Computed values

HSE06 predicts that La₂MgNi₂ (space group P4/mbm, #127) (r2SCAN structure) has an average Fermi velocity of 4.73 ×10⁵ m/s.

LAK gives CaRh₆As₄ (space group P6̄m2, #187) (r2SCAN structure) an average Fermi velocity of 3.56 ×10⁵ m/s.